At the r2SCAN meta-GGA level, Zr9C2N4 in P-3c1 shows a resistivity times mean free path along worst axis of 19.7 ×10⁻¹⁶ Ω m² and a spin polarisation of current of -1 %.